{"compound": "orthorhombic BaLa2O5V", "space_group": "No. 71", "method": "r2SCAN+U", "electrons per atom (filled shells, Ba 5p)": 5.9, "band centre from the valence band top (filled shells, Ba 5p) [eV]": -14.24, "electrons per atom (filled shells, La 5d)": 1.3, "band centre from the valence band top (filled shells, La 5d) [eV]": -4.79, "electrons per atom (filled shells, La 4f)": 0.2, "band centre from the valence band top (filled shells, La 4f) [eV]": -3.86}